| Crystal | Symmetry | Functional | Enthalpy of formation [eV/atom] |
|---|---|---|---|
| Au4AgSn3 | Pmm2 | r²SCAN+SOC | -0.1 |